Computed values

YSc6GaN8 in No. 25 / MACE-MPA-0 (machine-learned potential) (remark: without LO-TO splitting) / highest zone-center phonon frequency 615 cm-1